We ran r²SCAN+D4 on TiTeSe (No. 156) and found that its average volume per atom is 25 Å³/atom.
We ran r²SCAN+U on CaNiMnO<sub>5</sub> (No. 2) and found that its average volume per atom is 11 Å³/atom.